Calculated properties

Formula & Case & Method & Remark & Result \\
\hline
non-crystalline InGaZnO4 & O atom (neighbours Ga at 1.79 Å (which has 4 O), Zn at 1.93 Å (4 O), Zn at 1.94 Å (4 O)), no defects, quench #8, broadening = 1 eV, energy calibrated to expt. ZnO peak & LAK with a full core hole on r²SCAN geometries & not checked against measurements; a learned potential made the glass & peak cross-section of the O K-edge absorption (1st of 3 peaks) 0.90 Mb; peak cross-section of the O K-edge absorption (2nd of 3 peaks) 1.00 Mb; peak cross-section of the O K-edge absorption (3rd of 3 peaks) 0.36 Mb \\
a-InGaZnO (In:Ga:Zn = 3:1:1) & O atom (neighbours Ga at 1.84 Å (which has 4 O), Zn at 1.97 Å (4 O), In at 2.21 Å (6 O)), no defects, quench #3, broadening = 1 eV, energy calibrated to expt. ZnO peak & r²SCAN with half a core hole & not checked against measurements; a learned potential made the glass & peak cross-section of the O K-edge absorption (1st of 3 peaks) 1.03 Mb; peak cross-section of the O K-edge absorption (2nd of 3 peaks) 0.88 Mb; peak cross-section of the O K-edge absorption (3rd of 3 peaks) 0.77 Mb \\
a-InGaZnO (In:Ga:Zn = 1:2:1) & O atom (neighbours Ga at 1.82 Å (which has 4 O), Ga at 1.84 Å (5 O), Zn at 2.05 Å (5 O)), no defects, quench #3, broadening = 1 eV, energy calibrated to expt. ZnO peak & r²SCAN with a full core hole & not checked against measurements; a learned potential made the glass & peak cross-section of the O K-edge absorption (1st of 2 peaks) 1.19 Mb; peak cross-section of the O K-edge absorption (2nd of 2 peaks) 0.86 Mb \\
amorphous In-Ga-Zn oxide (In:Ga:Zn = 1:1:2) & O atom (neighbours Zn at 1.92 Å (which has 4 O), In at 2.13 Å (5 O), Ga at 2.16 Å (4 O), In at 2.21 Å (6 O); 2.45 Å from the defect) at an O vacancy (charge 0; the missing O was bonded to 2 Ga and 1 Zn; nearest metals Ga at 1.6 Å, Ga at 1.6 Å, Zn at 2.4 Å, Zn at 3.2 Å and Zn at 3.6 Å), 1 eV broadening, energy scale calibrated to ZnO's measured peak & LAK with a full core hole on r²SCAN geometries & not checked against measurements; a learned potential made the glass & peak cross-section of the O K-edge absorption (1st of 2 peaks) 1.36 Mb; peak cross-section of the O K-edge absorption (2nd of 2 peaks) 0.69 Mb \\
a-InGaZnO (In:Ga:Zn = 5:1:6) & O atom (neighbours Zn at 1.96 Å (which has 4 O), Ga at 1.99 Å (3 O), Zn at 2.00 Å (4 O), Zn at 2.09 Å (4 O); 3.05 Å from the defect) at an O vacancy (charge 0; the missing O was bonded to 1 In, 1 Ga and 1 Zn; nearest metals Ga at 1.5 Å, Zn at 1.7 Å, In at 2.4 Å, Zn at 3.2 Å and In at 3.7 Å), 1 eV broadening applied, energy calibrant: measured ZnO peak & r²SCAN with a full core hole & not checked against measurements; a learned potential made the glass & peak cross-section of the O K-edge absorption (the only peak) 1.26 Mb \\
a-InGaZnO (In:Ga:Zn = 10:1:1) & O atom (neighbours Zn at 1.98 Å (which has 4 O), Zn at 1.99 Å (5 O), In at 2.13 Å (5 O), In at 2.14 Å (5 O)), no defects, quench #4, broadening = 1 eV, energy calibrated to expt. ZnO peak & r²SCAN with half a core hole & not checked against measurements; a learned potential made the glass & peak cross-section of the O K-edge absorption (1st of 4 peaks) 1.16 Mb; peak cross-section of the O K-edge absorption (2nd of 4 peaks) 0.67 Mb; peak cross-section of the O K-edge absorption (3rd of 4 peaks) 0.57 Mb; peak cross-section of the O K-edge absorption (4th of 4 peaks) 0.74 Mb \\
a-InGaZnO (In:Ga:Zn = 4:2:3) & O atom (neighbours Zn at 2.01 Å (which has 4 O), In at 2.12 Å (5 O), In at 2.21 Å (6 O), In at 2.33 Å (6 O)), no defects, quench #1, broadening = 1 eV, energy calibrated to expt. ZnO peak & r²SCAN with a full core hole & not checked against measurements; a learned potential made the glass & peak cross-section of the O K-edge absorption (1st of 2 peaks) 1.15 Mb; peak cross-section of the O K-edge absorption (2nd of 2 peaks) 0.88 Mb \\
a-InGaZnO (In:Ga:Zn = 5:1:3) & O atom (neighbours Ga at 1.90 Å (which has 5 O), Zn at 2.16 Å (4 O), In at 2.16 Å (5 O), Zn at 2.17 Å (5 O); 2.49 Å from the defect) at an O vacancy (charge +2; the missing O was bonded to 3 In and 1 Ga; nearest metals In at 2.3 Å, In at 2.3 Å, Ga at 2.5 Å, In at 2.6 Å and In at 3.4 Å), 1 eV broadening applied, energy calibrant: measured ZnO peak & r²SCAN with a full core hole & not checked against measurements; a learned potential made the glass & peak cross-section of the O K-edge absorption (1st of 3 peaks) 1.28 Mb; peak cross-section of the O K-edge absorption (2nd of 3 peaks) 0.59 Mb; peak cross-section of the O K-edge absorption (3rd of 3 peaks) 0.56 Mb \\
amorphous In-Ga oxide (In:Ga = 3:1) & O atom (neighbours In at 2.07 Å (which has 4 O), In at 2.15 Å (6 O), In at 2.20 Å (6 O); 2.83 Å from the defect) at an O vacancy (charge 0; the missing O was bonded to 2 In and 1 Ga; nearest metals Ga at 1.6 Å, In at 2.0 Å, In at 2.2 Å, Ga at 3.0 Å and In at 3.5 Å), 1 eV broadening, energy scale calibrated to ZnO's measured peak & LAK with a full core hole on r²SCAN geometries & not checked against measurements; a learned potential made the glass & peak cross-section of the O K-edge absorption (1st of 3 peaks) 1.10 Mb; peak cross-section of the O K-edge absorption (2nd of 3 peaks) 0.45 Mb; peak cross-section of the O K-edge absorption (3rd of 3 peaks) 0.46 Mb \\
a-InGaZnO (In:Ga:Zn = 1:3:6) & mean spectrum of 8 random O atoms, no defects, quench #3, broadening = 1 eV, energy calibrated to expt. ZnO peak & r²SCAN with a full core hole & not checked against measurements; a learned potential made the glass & peak cross-section of the O K-edge absorption (1st of 2 peaks) 1.13 Mb; peak cross-section of the O K-edge absorption (2nd of 2 peaks) 0.86 Mb \\
a-InGaZnO (In:Ga:Zn = 1:3:2) & mean spectrum of 32 random O atoms, undefected, smeared by 1 eV, with the energy correction that puts the ZnO peak at its measured position & r²SCAN with half a core hole & not checked against measurements; a learned potential made the glass & peak cross-section of the O K-edge absorption (the only peak) 0.98 Mb \\
a-InGaZnO (In:Ga:Zn = 2:1:2) & O atom (neighbours Ga at 1.85 Å (which has 5 O), In at 2.08 Å (5 O), In at 2.24 Å (6 O), Zn at 2.31 Å (5 O)), no defects, quench #2, broadening = 1 eV, energy calibrated to expt. ZnO peak & r²SCAN with half a core hole & not checked against measurements; a learned potential made the glass & peak cross-section of the O K-edge absorption (1st of 3 peaks) 0.94 Mb; peak cross-section of the O K-edge absorption (2nd of 3 peaks) 0.92 Mb; peak cross-section of the O K-edge absorption (3rd of 3 peaks) 1.03 Mb \\
amorphous In-Ga-Zn oxide (In:Ga:Zn = 4:1:1) & O atom (neighbours Ga at 1.87 Å (which has 5 O), In at 2.10 Å (6 O), In at 2.10 Å (5 O); 2.39 Å from the defect) at an O vacancy (charge +2; the missing O was bonded to 3 In and 1 Zn; nearest metals In at 2.4 Å, In at 2.4 Å, In at 2.5 Å, Zn at 2.5 Å and Zn at 3.2 Å), 1 eV broadening, energy scale calibrated to ZnO's measured peak & r²SCAN with half a core hole & not checked against measurements; a learned potential made the glass & peak cross-section of the O K-edge absorption (1st of 4 peaks) 1.21 Mb; peak cross-section of the O K-edge absorption (2nd of 4 peaks) 0.98 Mb; peak cross-section of the O K-edge absorption (3rd of 4 peaks) 0.78 Mb; peak cross-section of the O K-edge absorption (4th of 4 peaks) 0.51 Mb \\
amorphous In-Ga-Zn oxide (In:Ga:Zn = 1:1:4) & O atom (neighbours Zn at 1.90 Å (which has 3 O), Ga at 1.93 Å (5 O), In at 2.16 Å (4 O); 2.15 Å from the defect) at an O vacancy (charge +2; the missing O was bonded to 1 In and 3 Zn; nearest metals In at 1.6 Å, Zn at 2.5 Å, Zn at 2.5 Å, Zn at 2.7 Å and Ga at 3.0 Å), 1 eV broadening, energy scale calibrated to ZnO's measured peak & r²SCAN with a full core hole & not checked against measurements; a learned potential made the glass & peak cross-section of the O K-edge absorption (1st of 5 peaks) 0.97 Mb; peak cross-section of the O K-edge absorption (2nd of 5 peaks) 0.67 Mb; peak cross-section of the O K-edge absorption (3rd of 5 peaks) 0.71 Mb; peak cross-section of the O K-edge absorption (4th of 5 peaks) 0.53 Mb; peak cross-section of the O K-edge absorption (5th of 5 peaks) 0.56 Mb \\
a-InGaZnO (In:Ga:Zn = 2:1:1) & O atom (neighbours In at 2.05 Å (which has 4 O), Zn at 2.10 Å (5 O), In at 2.24 Å (6 O), In at 2.29 Å (6 O)), no defects, quench #3, broadening = 1 eV, energy calibrated to expt. ZnO peak & LAK with a full core hole on r²SCAN geometries & not checked against measurements; a learned potential made the glass & peak cross-section of the O K-edge absorption (1st of 3 peaks) 0.99 Mb; peak cross-section of the O K-edge absorption (2nd of 3 peaks) 0.70 Mb; peak cross-section of the O K-edge absorption (3rd of 3 peaks) 0.65 Mb \\
In-Zn-O in the amorphous phase (In:Zn at. ratio 1:1) & O atom (neighbours Zn at 2.00 Å (which has 4 O), Zn at 2.01 Å (4 O), In at 2.09 Å (5 O), In at 2.25 Å (6 O)), no defects, quench #4, broadening = 1 eV, energy calibrated to expt. ZnO peak & r²SCAN with a full core hole & not checked against measurements; a learned potential made the glass & peak cross-section of the O K-edge absorption (1st of 2 peaks) 1.00 Mb; peak cross-section of the O K-edge absorption (2nd of 2 peaks) 0.90 Mb \\
non-crystalline In2O3 & O atom (neighbours In at 2.10 Å (which has 5 O), In at 2.15 Å (6 O), In at 2.26 Å (6 O)), no defects, quench #2, broadening = 1 eV, energy calibrated to expt. ZnO peak & LAK with a full core hole on r²SCAN geometries & not checked against measurements; a learned potential made the glass & peak cross-section of the O K-edge absorption (1st of 3 peaks) 0.88 Mb; peak cross-section of the O K-edge absorption (2nd of 3 peaks) 0.74 Mb; peak cross-section of the O K-edge absorption (3rd of 3 peaks) 0.33 Mb \\
amorphous Ga2O3 & O atom (neighbours Ga at 1.87 Å (which has 4 O), Ga at 1.88 Å (5 O), Ga at 1.89 Å (4 O); 2.4 Å from the defect) at an O vacancy (charge 0; the missing O was bonded to 4 Ga; nearest metals Ga at 1.5 Å, Ga at 1.8 Å, Ga at 2.3 Å, Ga at 2.3 Å and Ga at 3.4 Å), 1 eV broadening, energy scale calibrated to ZnO's measured peak & r²SCAN with a full core hole & not checked against measurements; a learned potential made the glass & peak cross-section of the O K-edge absorption (1st of 3 peaks) 1.38 Mb; peak cross-section of the O K-edge absorption (2nd of 3 peaks) 0.95 Mb; peak cross-section of the O K-edge absorption (3rd of 3 peaks) 0.55 Mb \\
amorphous In-Ga-Zn oxide (In:Ga:Zn = 2:2:1) & O atom (neighbours Ga at 1.84 Å (which has 4 O), In at 2.17 Å (6 O), In at 2.22 Å (6 O)), defect-free, quenched sample 3, 1 eV broadening, energy scale calibrated to ZnO's measured peak & r²SCAN with a full core hole & not checked against measurements; a learned potential made the glass & peak cross-section of the O K-edge absorption (1st of 2 peaks) 1.16 Mb; peak cross-section of the O K-edge absorption (2nd of 2 peaks) 0.85 Mb \\
amorphous In-Ga-Zn oxide (In:Ga:Zn = 3:1:2) & O atom (of a hydroxyl; neighbours Ga at 1.92 Å (which has 5 O), Zn at 2.07 Å (4 O), In at 2.52 Å (5 O); H at 0.992 Å; 0.99 Å from the defect) at interstitial H (charge +1; as a hydroxyl; nearest metals Zn at 2.3 Å, Ga at 2.4 Å, Zn at 2.7 Å, In at 2.8 Å and Ga at 2.9 Å), 1 eV broadening, energy scale calibrated to ZnO's measured peak & r²SCAN with a full core hole & not checked against measurements; a learned potential made the glass & peak cross-section of the O K-edge absorption (the only peak) 1.30 Mb \\